Calculated properties

SrAgBiSe3 in P2_1/m, No. 11
functional: PET-MAD-S 1.6 (machine-learned potential)
bulk modulus B: 40 GPa

ordered TiTa0.5Nb0.5C2 in P4mm, No. 99
functional: DFT-HSE06
theoretical VBM–CBM gap: 0.00 eV

LaPd2SbP in P4/nmm, (100) surface, 4.5 Å film
functional: DFT-PBEsol
workfunction: 4.36 eV

PtSeTe in P2_1/m, No. 11, neutral selenium-on-platinum antisite, 24-atom cell, μ_i = μ_i(pure element)
functional: DFT-PBEsol
formation enthalpy: 1.44 eV